DFT results

Ga2Mn6CN (P4/mmm), uniaxial strain ε = -2.25% along [001] / GGA-PBE / lattice constant a 3.808 Å / lattice constant c 7.411 Å / density 7.649 g/cm³ / mean distance to the nearest neighbour 2.028 Å / shortest distance from Mn to its first shell of neighbours 1.839 Å / longest distance from Mn to its first shell of neighbours 1.904 Å
beta-lutetium borate / HSEsol / computed smallest direct gap 7.215 eV
InBAsSb (R3m) / LDA / volume 20.4 Å³/atom
Pb3Ge3Si4 (Imm2) / revPBE / density of states within about 0.2 eV of the Fermi level 0.212 states/eV per atom
TiPtPd2Si4 (Pm) / PET-OMAD-S (machine-learned potential) / shear modulus (Hill average) 42.82 GPa / Young's modulus (Hill average) 117.0 GPa
hexagonal dinickel silicide / GGA-PBE (remark: doubtful: it includes the strain energy of another functional's geometry) / formation energy -0.44 eV/atom; vs lab value: Ni2Si (anti-PbCl2 type, low-temperature form, Pnma): formation enthalpy -132 kJ/mol (298 K)
RbAu3Se2 (P-3m1), +3.6% biaxial strain in the (0001) plane / GGA-PBEsol / hole mass (harmonic mean over directions) 0.440 m_e / energy relative to the unstrained cell 4.685 meV/atom / mean in-plane stress, positive in tension 0.708 GPa
In2Te3, sheet, -2% biaxial strain in its plane / SCAN / work function 5.32 eV
B2 AuMg (Pm-3m), ε_biax = -3% in the (111) plane / EAM (force field) / energy relative to the unstrained cell 23.77 meV/atom / mean in-plane stress, positive in tension -6.903 GPa
SnPbCs2Br6 (P4/mmm), P4/mmm configuration, 33% heteroatomic pairs / r²SCAN / computed band gap 1.17 eV
ordered Ta0.25Nb0.75C (Cmmm) / PET-MAD-S 1.6 (machine-learned potential) (remark: without LO-TO splitting) / highest zone-center phonon frequency 585 cm-1
ZnSnN2 (P-6m2) / r²SCAN (remark: doubtful: it includes the strain energy of another functional's geometry) / formation energy 0.74 eV/atom
Co4GeSi3 (P21) / r²SCAN / formation energy -0.36 eV/atom
GaYN2 (R3m) / PET-OMat-S (machine-learned potential) / shear modulus (Hill average) 32.06 GPa / Young's modulus (Hill average) 87.90 GPa / elastic constant C11 159.1 GPa / elastic constant C12 71.61 GPa / elastic constant C13 92.28 GPa / elastic constant C33 209.4 GPa
Pb2In3Se2 (R-3m) / r²SCAN / volume 27.9 Å³/atom
ordered CuAlS1.5Se0.5 (C2) / MS2 (remark: doubtful: it includes the strain energy of another functional's geometry) / formation energy -0.80 eV/atom